Relaxed structures from a DFT study of these cases:
- P on Si's site with added H near the interface of nitrided SiO2 on the polar faces of 4H-SiC
- P on Si's site near the interface of nitrided SiO2 on the polar faces of 4H-SiC

They can include metastable forms and reference structures, such as a clean host or a free molecule. Learned potentials proposed many of the starting structures, and made any amorphous part.

A periodic cell (C83H4N13O62PSi121, charge +2), relaxed in r2SCAN:
284
Lattice="11.0972 0 0 -0.4268 11.089 0 -0.4669 -0.38 26.8402" pbc="T T T"
C 7.968 0.718 0.533
C 2.003 2.076 0.717
C 3.265 7.305 0.688
C 0.189 7.968 0.68
C 10.109 2.958 0.791
C 6.322 6.536 0.753
N 4.981 1.397 0.918
C 1.195 5.077 0.862
N 8.352 8.805 0.884
N 5.382 9.586 0.862
N 2.426 10.269 0.941
N 10.521 10.99 0.895
N 7.071 3.629 0.966
N 4.169 4.304 0.975
N 9.229 5.845 1.005
Si 7.081 10.028 1.237
Si 1.553 0.343 1.35
Si 9.706 1.155 1.294
Si 6.659 1.921 1.329
Si 3.733 2.608 1.35
Si 5.005 7.872 1.267
Si 1.972 8.569 1.319
Si 10.024 9.307 1.28
Si 4.115 10.777 1.346
Si 0.742 3.351 1.416
Si 8.755 4.156 1.414
Si 5.819 4.798 1.425
Si 2.922 5.535 1.42
Si 8.027 7.096 1.394
Si -0.178 6.269 1.454
C 1.552 0.399 3.246
C 9.657 1.155 3.206
C 6.683 1.877 3.232
C 4.968 7.793 3.195
C 1.969 8.517 3.226
C 10.1 9.258 3.205
C 7.101 10.049 3.178
C 4.116 10.754 3.243
C 3.687 2.613 3.255
C 0.72 3.356 3.29
C 8.805 4.11 3.29
C 5.83 4.851 3.3
C 2.857 5.585 3.296
C -0.141 6.307 3.312
C 7.955 7.077 3.275
Si 6.673 8.318 3.843
Si 3.685 9.028 3.849
Si 8.809 10.508 3.825
Si 6.249 0.161 3.861
Si 3.263 0.891 3.873
Si 0.272 1.627 3.865
Si 8.377 2.376 3.867
Si 5.4 3.111 3.881
Si 2.428 3.852 3.901
Si 10.52 4.583 3.905
Si 7.531 5.348 3.908
Si 4.557 6.085 3.896
Si 1.567 6.808 3.897
Si 9.665 7.554 3.886
Si 0.697 9.759 3.854
C 8.803 10.503 5.744
C 6.243 0.16 5.778
C 3.264 0.898 5.778
C 0.268 1.634 5.767
C 8.375 2.378 5.769
C 5.402 3.119 5.78
C 2.419 3.86 5.797
C 10.517 4.594 5.795
C 7.529 5.343 5.802
C 4.549 6.087 5.799
C 1.56 6.816 5.803
C 9.659 7.547 5.779
C 6.665 8.301 5.763
C 3.683 9.029 5.772
C 0.698 9.761 5.763
Si 1.554 0.4 6.36
Si 9.65 1.143 6.355
Si 6.671 1.884 6.391
Si 3.702 2.625 6.387
Si 0.702 3.364 6.378
Si 8.805 4.104 6.391
Si 5.823 4.846 6.406
Si 2.845 5.588 6.412
Si -0.154 6.323 6.397
Si 7.949 7.069 6.397
Si 4.966 7.809 6.405
Si 1.98 8.544 6.402
Si 10.082 9.267 6.363
Si 7.094 10.016 6.383
Si 4.109 10.753 6.396
C 9.641 1.144 8.247
C 1.546 0.411 8.259
C 6.664 1.888 8.296
C 3.706 2.631 8.284
C 0.701 3.375 8.273
C 8.805 4.105 8.286
C 5.819 4.845 8.312
C 2.843 5.591 8.319
C -0.155 6.327 8.298
C 7.949 7.065 8.306
C 4.961 7.806 8.314
C 1.975 8.553 8.325
C 10.079 9.26 8.255
C 7.086 10.01 8.294
C 4.098 10.757 8.324
Si 10.917 -0.103 8.798
Si 1.996 2.146 8.827
Si 7.935 0.647 8.888
Si 4.963 1.392 8.934
Si 10.084 2.867 8.863
Si 7.102 3.612 8.917
Si 4.119 4.349 8.938
Si 1.13 5.105 8.903
Si 9.236 5.829 8.914
Si 6.241 6.572 8.933
Si 3.258 7.321 8.95
Si 0.264 8.05 8.921
Si 8.378 8.791 8.915
Si 5.377 9.523 8.949
Si 2.382 10.283 8.93
C -0.185 -0.098 10.666
C 1.985 2.142 10.715
C 7.926 0.64 10.787
C 10.096 2.856 10.759
C 7.119 3.61 10.824
C 1.138 5.111 10.818
C 9.249 5.822 10.826
C 6.246 6.57 10.842
C 0.259 8.048 10.843
C 8.392 8.804 10.833
C 4.966 1.39 10.859
C 4.117 4.337 10.868
C 3.243 7.339 10.868
C 5.348 9.523 10.875
C 2.295 10.354 10.932
P 1.376 0.535 11.259
Si 9.624 1.125 11.328
Si 0.699 3.392 11.32
Si 6.687 1.89 11.445
Si 8.838 4.087 11.407
Si 7.967 7.065 11.434
Si 3.704 2.6 11.493
Si 5.851 4.838 11.471
Si 2.846 5.594 11.468
Si -0.15 6.324 11.458
Si 4.961 7.781 11.506
Si 1.929 8.537 11.537
Si 10.108 9.284 11.465
Si 7.083 10.013 11.457
Si 4.094 10.784 11.543
H 2.155 -0.093 13.135
C 9.76 1.058 13.208
C 0.81 3.128 13.174
Si 0.507 1.296 13.264
C 6.76 1.871 13.321
C 8.913 4.041 13.335
C 8.007 7.054 13.305
C 5.922 4.826 13.382
C 2.873 5.537 13.374
C -0.113 6.287 13.39
C 4.981 7.727 13.435
C 1.978 8.455 13.433
C 10.174 9.301 13.41
C 7.132 9.991 13.351
C 3.757 2.562 13.454
C 4.168 10.721 13.463
Si 8.513 2.315 13.9
Si 2.45 3.814 13.857
Si 10.618 4.542 13.851
Si 7.657 5.329 13.924
Si 8.834 10.492 13.933
Si 6.326 0.156 14.001
Si 5.53 3.123 14.035
Si 9.675 7.58 13.977
Si 6.71 8.257 13.991
Si 3.7 8.962 14.005
C 1.763 0.247 14.105
Si 4.595 5.973 14.057
Si 1.588 6.693 14.113
Si 3.464 0.88 14.309
Si 0.746 9.6 14.312
C 0.833 3.646 14.756
O 8.592 2.153 15.529
H 0.599 2.862 15.476
O 7.949 5.4 15.533
H 6.73 8.255 15.471
O 3.481 8.867 15.622
O 8.685 10.709 15.566
N 6.467 0.434 15.732
O 4.551 5.648 15.681
N 9.519 7.698 15.69
N 5.555 3.142 15.782
O 3.861 1.035 15.871
N 1.648 6.66 15.885
N 0.752 9.238 15.998
Si 8.099 0.741 16.218
Si 5.314 1.53 16.425
Si 9.006 6.229 16.443
Si 2.175 8.271 16.395
O 10.374 5.315 16.639
Si 5.056 4.506 16.758
Si -0.634 8.631 16.821
Si 0.619 6.102 17.215
O 6.124 5.209 17.741
O 8.078 0.886 17.788
O 3.937 3.884 17.79
O 8.284 6.683 17.774
O -0.007 7.496 17.794
O 2.672 8.151 17.893
O 9.74 9.565 17.912
O 5.198 1.628 18.032
O 1.16 5.512 18.64
Si 6.912 6.358 18.562
O 6.039 7.716 18.66
O 0.353 0.551 18.777
Si 4.08 2.583 18.781
O 2.661 1.822 18.864
Si 7.69 0.407 19.294
O 2.096 10.271 19.267
O 6.095 10.36 19.289
Si 10.049 10.422 19.256
Si 2.536 8.725 19.394
Si 1.811 0.621 19.501
Si 5.611 8.858 19.735
O 9.066 -0.213 19.831
O 7.444 5.822 19.972
O 4.023 8.755 20.011
O 7.435 1.751 20.141
O 10.16 6.184 20.14
Si 0.702 6.282 20.06
O 1.486 7.727 20.128
O 4.578 2.898 20.266
O -0.336 9.76 20.583
Si 8.816 5.519 20.791
O 8.932 3.895 20.887
O 1.532 0.779 21.1
O 6.33 8.466 21.115
Si 7.922 2.716 21.366
O 1.198 5.559 21.423
Si 5.116 2.651 21.774
Si 0.26 10.661 21.824
O 6.549 3.394 21.918
O 5.409 1.092 22.132
O 8.58 6.153 22.244
O 7.645 10.433 22.182
O 8.651 1.849 22.521
Si 6.642 9.218 22.499
O 10.577 0.114 22.727
O 3.985 3.145 22.796
O 1.277 9.891 22.818
Si 9.019 0.348 23.009
Si 1.292 5.763 23.023
O 5.308 9.814 23.18
O 2.343 6.92 23.437
Si 5.279 0.235 23.502
Si 7.722 6.621 23.51
O 7.326 8.173 23.476
O 1.822 4.375 23.631
O 6.391 5.711 23.669
O -0.106 6.139 23.731
O 3.729 0.218 23.883
Si 3.189 3.67 24.088
Si 2.043 10.357 24.177
O 8.682 0.034 24.581
O 6.165 0.847 24.736
O 4.58 7.325 24.702
O 4.206 4.686 24.829
Si 5.295 5.874 24.835
O 8.625 6.546 24.829
Si 2.982 7.522 24.787
O 2.566 9.056 24.956
O 1.502 0.135 25.132
O 2.663 2.524 25.103
Si 10.118 6.065 25.091
O -0.061 2.17 25.204
O 8.256 2.385 25.342
Si 7.613 0.871 25.488
O 9.977 4.483 25.464
Si 1.413 1.658 25.678
Si 9.724 2.925 25.807
O 2.511 6.697 26.117
O -0.294 7.16 26.116
O 6.14 5.892 26.21
H 0.777 4.702 26.612

A periodic cell (C83H4N13O62PSi121, charge +2), relaxed in r2SCAN:
284
Lattice="11.0972 0 0 -0.4268 11.089 0 -0.4669 -0.38 26.8402" pbc="T T T"
C 7.985 0.7 0.547
C 2.025 2.057 0.715
C 3.285 7.285 0.692
C 0.207 7.946 0.685
C 10.129 2.937 0.797
C 6.342 6.511 0.753
N 5.005 1.375 0.929
C 1.215 5.055 0.867
N 8.374 8.785 0.891
N 5.405 9.566 0.87
N 2.449 10.248 0.947
N 10.543 10.969 0.902
N 7.094 3.604 0.977
N 4.192 4.281 0.978
N 9.249 5.821 1.013
Si 7.103 10.008 1.245
Si 9.727 1.134 1.3
Si 6.681 1.899 1.345
Si 5.027 7.85 1.267
Si 1.993 8.548 1.324
Si 10.045 9.286 1.287
Si 1.576 0.323 1.352
Si 3.755 2.585 1.354
Si 0.763 3.328 1.419
Si 8.777 4.132 1.424
Si 5.842 4.774 1.43
Si 2.944 5.513 1.42
Si 8.049 7.074 1.397
Si 4.138 10.756 1.354
Si -0.158 6.247 1.46
C 9.683 1.131 3.216
C 6.709 1.854 3.247
C 4.994 7.77 3.196
C 1.992 8.495 3.231
C 10.125 9.236 3.213
C 7.128 10.026 3.188
C 1.576 0.375 3.253
C 3.711 2.588 3.263
C 0.745 3.33 3.295
C 8.831 4.084 3.301
C 5.855 4.824 3.304
C 2.882 5.56 3.297
C -0.12 6.284 3.32
C 7.98 7.055 3.28
C 4.141 10.731 3.252
Si 6.698 8.295 3.849
Si 8.837 10.484 3.835
Si 6.275 0.137 3.869
Si 3.285 0.866 3.883
Si 0.299 1.602 3.874
Si 8.406 2.35 3.88
Si 5.424 3.087 3.891
Si 2.453 3.826 3.904
Si 10.547 4.557 3.913
Si 7.556 5.326 3.911
Si 4.583 6.061 3.895
Si 1.591 6.784 3.898
Si 9.69 7.535 3.896
Si 3.711 9.002 3.852
Si 0.721 9.735 3.863
C 6.274 0.135 5.784
C 3.286 0.869 5.795
C 0.299 1.604 5.782
C 8.411 2.348 5.788
C 5.429 3.09 5.792
C 2.447 3.831 5.8
C 10.55 4.564 5.805
C 7.556 5.322 5.802
C 4.581 6.061 5.793
C 1.588 6.788 5.8
C 9.689 7.534 5.797
C 6.695 8.28 5.77
C 3.712 9.001 5.773
C 0.726 9.732 5.776
C 8.836 10.477 5.759
Si 1.576 0.365 6.379
Si 9.688 1.107 6.375
Si 6.703 1.858 6.401
Si 3.725 2.598 6.401
Si 0.738 3.332 6.394
Si 8.831 4.084 6.391
Si 5.851 4.822 6.408
Si 2.878 5.562 6.402
Si -0.126 6.299 6.396
Si 7.977 7.047 6.404
Si 4.996 7.781 6.404
Si 2.011 8.509 6.405
Si 10.117 9.254 6.394
Si 7.126 9.995 6.391
Si 4.141 10.725 6.397
C 1.571 0.358 8.295
C 9.685 1.107 8.287
C 6.703 1.864 8.305
C 3.727 2.599 8.301
C 0.74 3.331 8.301
C 8.825 4.091 8.276
C 5.847 4.82 8.31
C 2.881 5.561 8.294
C -0.13 6.302 8.285
C 7.982 7.043 8.311
C 4.996 7.776 8.308
C 2.01 8.51 8.326
C 10.121 9.258 8.32
C 7.126 9.994 8.303
C 4.138 10.726 8.315
Si 10.091 2.851 8.843
Si -0.136 -0.107 8.885
Si 7.974 0.63 8.911
Si 4.999 1.366 8.929
Si 2.033 2.07 8.871
Si 7.129 3.596 8.926
Si 4.145 4.328 8.94
Si 1.171 5.094 8.881
Si 9.269 5.807 8.921
Si 6.273 6.545 8.936
Si 3.297 7.276 8.947
Si 0.302 8.006 8.935
Si 8.407 8.767 8.926
Si 5.421 9.49 8.936
Si 2.432 10.233 8.926
C 10.09 2.876 10.704
C 1.183 5.085 10.749
C 7.984 0.635 10.823
C 4.999 1.367 10.835
C 2.046 2.007 10.775
C 7.139 3.603 10.833
C 9.279 5.811 10.835
C 6.279 6.547 10.841
C 8.432 8.789 10.83
C 5.421 9.485 10.846
C 0.027 -0.147 10.886
C 4.144 4.325 10.858
C 3.291 7.277 10.863
C 0.313 7.97 10.853
C 2.418 10.255 10.882
Si 0.738 3.335 11.162
Si 7.99 7.045 11.445
P 1.679 0.388 11.501
Si 9.555 1.327 11.464
Si 6.686 1.893 11.453
Si 3.732 2.604 11.48
Si 8.848 4.102 11.451
Si 5.866 4.827 11.489
Si 2.853 5.541 11.5
Si -0.107 6.241 11.501
Si 4.996 7.75 11.503
Si 1.997 8.471 11.503
Si 10.146 9.147 11.484
Si 7.126 9.994 11.468
Si 4.176 10.734 11.476
H 10.597 0.02 11.857
C 0.738 3.334 12.882
C 9.717 1.179 13.329
C 6.684 1.887 13.319
C 8.002 7.061 13.307
C 7.11 10.007 13.347
C 1.608 0.412 13.411
C 3.696 2.613 13.376
C 8.903 4.055 13.369
C 5.908 4.834 13.403
C 2.83 5.501 13.437
C 4.974 7.722 13.423
C 1.98 8.478 13.372
C 10.119 9.304 13.375
C 4.148 10.711 13.354
C -0.12 6.247 13.455
Si 0.359 1.854 13.894
Si 2.223 3.738 13.902
Si -0.372 4.386 13.924
Si 7.661 5.34 13.946
Si 3.695 8.98 13.943
Si 6.262 0.163 13.968
Si 3.367 0.894 14.005
Si 8.387 2.377 13.958
Si 5.428 3.137 14.017
Si 9.677 7.572 13.98
Si 6.7 8.259 13.99
Si 8.79 10.541 13.957
Si 4.556 5.962 14.077
Si 1.577 6.728 14.108
Si 0.728 9.71 14.066
C 0.747 3.275 15.206
O 7.965 5.465 15.55
H 6.715 8.264 15.469
O 3.631 0.964 15.625
O 8.397 2.19 15.583
O 3.491 8.959 15.558
O 8.563 10.752 15.579
N 6.301 0.414 15.701
O 4.55 5.677 15.708
N 9.502 7.797 15.676
N 5.372 3.104 15.765
N 0.743 9.447 15.802
N 1.645 6.812 15.87
Si 7.923 0.753 16.226
Si 5.049 1.466 16.317
H 0.73 3.229 16.294
Si 2.144 8.453 16.317
Si 8.993 6.337 16.456
O 10.374 5.464 16.684
Si -0.621 8.802 16.71
Si 5.017 4.502 16.764
Si 0.622 6.271 17.198
O 6.141 5.183 17.713
O 0.042 7.708 17.715
O 7.914 0.863 17.794
O 3.92 3.933 17.846
O 8.228 6.791 17.767
O 2.598 8.444 17.835
O 9.773 9.725 17.823
O 4.889 1.514 17.922
Si 6.879 6.36 18.549
O 1.165 5.669 18.613
O 5.954 7.68 18.699
O 0.278 0.67 18.847
Si 3.992 2.595 18.784
O 2.508 2.003 18.983
Si 10.015 10.483 19.238
Si 7.618 0.38 19.311
O 6.018 10.344 19.333
Si 2.468 8.868 19.384
O 2.073 10.435 19.374
Si 1.719 0.752 19.596
O 8.998 -0.264 19.799
Si 5.535 8.839 19.761
O 7.445 5.808 19.944
Si 0.687 6.377 20.047
O 3.945 8.778 20.012
O 10.148 6.215 20.115
O 1.427 7.842 20.093
O 7.422 1.737 20.153
O 4.641 2.811 20.23
O -0.368 9.809 20.562
Si 8.814 5.52 20.767
O 8.935 3.894 20.876
O 1.42 0.862 21.194
O 6.236 8.444 21.152
Si 7.928 2.712 21.362
O 1.203 5.65 21.398
Si 5.136 2.617 21.759
Si 0.212 10.664 21.845
O 6.556 3.385 21.921
O 5.439 1.07 22.158
O 8.58 6.147 22.226
O 7.583 10.435 22.165
O 8.664 1.836 22.512
Si 6.604 9.206 22.515
O 10.523 0.026 22.783
O 3.987 3.12 22.759
O 1.266 9.89 22.803
Si 8.97 0.323 23.009
Si 1.302 5.778 23.005
O 5.301 9.801 23.255
O 2.361 6.916 23.446
Si 5.274 0.232 23.535
Si 7.731 6.615 23.498
O 7.344 8.17 23.464
O 1.832 4.368 23.559
O 6.396 5.711 23.664
O -0.092 6.13 23.733
O 3.713 0.223 23.873
Si 3.188 3.66 24.045
Si 2.036 10.349 24.162
O 8.622 0.007 24.578
O 4.595 7.317 24.727
O 6.133 0.863 24.781
O 4.202 4.678 24.791
Si 5.301 5.858 24.831
O 8.635 6.529 24.816
Si 2.996 7.521 24.794
O 2.572 9.053 24.945
O 1.503 0.123 25.131
O 2.653 2.53 25.078
Si 10.127 6.049 25.089
O -0.056 2.153 25.208
O 8.264 2.368 25.353
Si 7.596 0.865 25.505
O 9.986 4.468 25.466
Si 1.423 1.648 25.671
Si 9.732 2.909 25.811
O 2.517 6.694 26.122
O -0.288 7.141 26.121
O 6.143 5.846 26.21
H 0.792 4.681 26.616

A periodic cell (C83H4N13O62PSi121, charge +2), relaxed in r2SCAN:
284
Lattice="11.0972 0 0 -0.4268 11.089 0 -0.4669 -0.38 26.8402" pbc="T T T"
C 7.986 0.711 0.542
C 2.026 2.068 0.712
C 6.343 6.524 0.748
C 3.287 7.295 0.687
C 0.209 7.959 0.68
C 10.13 2.948 0.792
N 5.007 1.388 0.921
C 1.217 5.067 0.861
N 8.376 8.797 0.883
N 5.407 9.577 0.862
N 2.452 10.261 0.94
N 10.544 10.981 0.895
N 7.096 3.617 0.97
N 4.195 4.294 0.97
N 9.252 5.834 1.005
Si 7.105 10.019 1.24
Si 1.578 0.335 1.349
Si 9.729 1.146 1.296
Si 6.683 1.912 1.34
Si 3.758 2.598 1.348
Si 5.029 7.862 1.264
Si 1.996 8.561 1.317
Si 10.047 9.299 1.282
Si 4.141 10.768 1.348
Si 0.765 3.341 1.414
Si 8.779 4.145 1.419
Si 5.844 4.787 1.425
Si 2.946 5.524 1.416
Si 8.051 7.086 1.391
Si -0.156 6.26 1.455
C 1.58 0.389 3.247
C 9.685 1.144 3.209
C 6.712 1.867 3.24
C 4.996 7.784 3.19
C 1.995 8.508 3.223
C 10.127 9.25 3.205
C 7.131 10.039 3.181
C 4.145 10.744 3.244
C 3.715 2.603 3.254
C 0.747 3.345 3.288
C 8.833 4.099 3.294
C 5.858 4.839 3.298
C 2.885 5.574 3.291
C -0.117 6.299 3.313
C 7.982 7.068 3.273
Si 6.701 8.309 3.844
Si 3.713 9.016 3.846
Si 8.839 10.498 3.83
Si 6.279 0.151 3.864
Si 3.29 0.881 3.874
Si 0.301 1.616 3.868
Si 8.409 2.364 3.876
Si 5.429 3.1 3.885
Si 2.456 3.84 3.897
Si 10.549 4.572 3.907
Si 7.559 5.34 3.907
Si 4.587 6.075 3.889
Si 1.593 6.798 3.892
Si 9.691 7.55 3.89
Si 0.724 9.748 3.856
C 6.279 0.149 5.778
C 3.294 0.886 5.78
C 0.302 1.621 5.771
C 8.415 2.363 5.781
C 5.436 3.105 5.784
C 2.451 3.847 5.792
C 10.551 4.582 5.797
C 7.561 5.338 5.798
C 4.584 6.076 5.786
C 1.59 6.804 5.793
C 9.69 7.551 5.788
C 6.698 8.295 5.765
C 3.714 9.016 5.767
C 0.729 9.748 5.766
C 8.838 10.492 5.75
Si 1.584 0.383 6.364
Si 9.692 1.122 6.373
Si 6.71 1.871 6.398
Si 3.732 2.614 6.388
Si 0.738 3.35 6.384
Si 8.835 4.097 6.389
Si 5.856 4.837 6.402
Si 2.881 5.578 6.393
Si -0.126 6.318 6.389
Si 7.981 7.063 6.4
Si 4.999 7.797 6.397
Si 2.011 8.526 6.398
Si 10.119 9.271 6.389
Si 7.131 10.01 6.388
Si 4.145 10.741 6.389
C 1.588 0.383 8.263
C 9.696 1.117 8.273
C 6.712 1.875 8.303
C 3.737 2.618 8.285
C 0.738 3.354 8.285
C 8.831 4.103 8.274
C 5.853 4.836 8.303
C 2.883 5.581 8.284
C -0.131 6.325 8.28
C 7.985 7.06 8.31
C 4.997 7.793 8.304
C 2.008 8.529 8.319
C 10.123 9.276 8.307
C 7.13 10.008 8.3
C 4.142 10.741 8.309
Si 2.036 2.099 8.837
Si 10.092 2.854 8.849
Si -0.109 -0.09 8.893
Si 7.991 0.641 8.919
Si 5.005 1.381 8.921
Si 7.134 3.607 8.92
Si 4.149 4.346 8.923
Si 1.17 5.118 8.864
Si 9.27 5.819 8.917
Si 6.275 6.561 8.929
Si 3.296 7.297 8.935
Si 0.294 8.033 8.93
Si 8.413 8.786 8.926
Si 5.424 9.508 8.931
Si 2.431 10.255 8.909
C 2.039 2.054 10.733
C 10.086 2.851 10.71
C 1.175 5.127 10.732
C 8.008 0.642 10.831
C 5.003 1.379 10.831
C 7.14 3.61 10.826
C 4.142 4.343 10.842
C 9.274 5.814 10.834
C 6.275 6.561 10.836
C 8.426 8.803 10.839
C 5.408 9.502 10.846
C -0.047 -0.067 10.858
C 3.281 7.303 10.858
C 0.283 8.026 10.859
C 2.385 10.29 10.88
Si 0.717 3.37 11.128
P 1.603 0.451 11.407
Si 9.712 1.173 11.44
Si 6.714 1.888 11.439
Si 8.86 4.079 11.433
Si 7.99 7.057 11.433
Si 3.731 2.618 11.452
Si 5.867 4.834 11.47
Si 2.849 5.56 11.474
Si -0.121 6.281 11.479
Si 4.991 7.768 11.492
Si 1.974 8.497 11.477
Si 10.131 9.272 11.474
Si 7.123 10.016 11.457
Si 4.155 10.751 11.466
C 0.731 3.414 12.851
C 1.625 0.644 13.293
C 9.744 1.178 13.345
C 6.687 1.888 13.31
C 7.978 7.051 13.304
C 7.118 10.017 13.348
C 3.697 2.626 13.354
C 8.899 4.055 13.361
C 5.901 4.835 13.388
C 2.845 5.5 13.417
C 4.971 7.73 13.422
C 1.997 8.433 13.375
C 10.091 9.282 13.409
C 4.131 10.707 13.36
C -0.132 6.269 13.454
H 0.956 -0.176 13.6
Si 0.326 1.963 13.862
Si 8.4 2.365 13.944
Si 2.224 3.754 13.877
Si -0.388 4.423 13.901
Si 7.646 5.322 13.932
Si 6.262 0.168 13.96
Si 3.379 0.918 13.992
Si 5.431 3.138 13.999
Si 9.626 7.533 13.989
Si 6.697 8.271 13.987
Si 3.701 8.976 13.964
Si 8.796 10.567 13.982
Si 4.565 5.965 14.066
Si 1.581 6.654 14.119
Si 0.643 9.296 14.188
C 0.754 3.327 15.182
O 7.928 5.433 15.545
H 6.713 8.267 15.466
O 3.612 0.972 15.615
O 8.386 2.189 15.577
O 3.481 8.9 15.58
O 8.547 10.745 15.605
N 6.288 0.415 15.695
O 4.545 5.679 15.7
N 9.485 7.739 15.697
N 5.36 3.105 15.751
N 1.642 6.718 15.893
N 0.741 9.312 15.874
Si 7.908 0.76 16.227
Si 5.04 1.469 16.304
H 0.74 3.265 16.269
Si 2.183 8.329 16.368
Si 8.959 6.274 16.466
O 10.339 5.397 16.7
Si 4.995 4.495 16.754
Si 10.438 8.703 16.777
Si 0.598 6.177 17.221
O 6.106 5.171 17.726
O 7.891 0.866 17.796
O 3.888 3.916 17.824
O 8.203 6.752 17.773
O 0.023 7.611 17.756
O 4.886 1.512 17.909
O 2.63 8.317 17.878
O 9.759 9.657 17.863
O 1.151 5.591 18.636
Si 6.849 6.343 18.562
O 5.931 7.67 18.709
O 0.255 0.63 18.841
Si 3.97 2.579 18.765
O 2.497 1.95 18.94
Si 7.593 0.373 19.308
O 5.993 10.336 19.33
O 2.035 10.369 19.313
Si 9.992 10.454 19.262
Si 2.461 8.813 19.408
Si 1.711 0.703 19.564
O 8.97 -0.281 19.794
Si 5.522 8.831 19.775
O 7.419 5.801 19.958
O 10.13 6.185 20.117
Si 0.67 6.327 20.061
O 1.411 7.794 20.109
O 3.933 8.771 20.051
O 7.397 1.725 20.155
O 4.6 2.8 20.219
O -0.39 9.79 20.586
Si 8.792 5.506 20.776
O 8.908 3.881 20.877
O 1.446 0.821 21.166
O 6.243 8.443 21.155
Si 7.896 2.705 21.363
O 1.186 5.607 21.413
Si 5.102 2.615 21.749
O 6.521 3.386 21.904
Si 0.209 10.66 21.851
O 5.415 1.071 22.152
O 8.575 6.143 22.231
O 7.6 10.423 22.169
O 8.628 1.836 22.517
Si 6.609 9.205 22.521
O 3.952 3.124 22.744
O 10.526 0.07 22.772
O 1.252 9.884 22.816
Si 8.967 0.33 23.013
Si 1.289 5.771 23.018
O 5.304 9.808 23.249
O 2.349 6.915 23.437
Si 5.269 0.234 23.534
Si 7.726 6.61 23.505
O 7.336 8.164 23.472
O 1.815 4.37 23.595
O 6.396 5.7 23.662
O -0.106 6.14 23.731
O 3.709 0.215 23.874
Si 3.179 3.657 24.05
Si 2.031 10.345 24.171
O 8.624 0.009 24.579
O 4.59 7.311 24.698
O 6.135 0.869 24.771
O 4.206 4.668 24.785
Si 5.298 5.854 24.825
O 8.628 6.53 24.824
Si 2.993 7.515 24.785
O 2.57 9.048 24.945
O 1.498 0.121 25.135
O 2.658 2.518 25.076
Si 10.123 6.055 25.094
O -0.055 2.157 25.202
O 8.266 2.373 25.346
Si 7.596 0.872 25.504
O 9.989 4.472 25.461
Si 1.421 1.648 25.673
Si 9.734 2.914 25.808
O 2.525 6.69 26.115
O -0.286 7.151 26.116
O 6.137 5.859 26.204
H 0.795 4.693 26.61
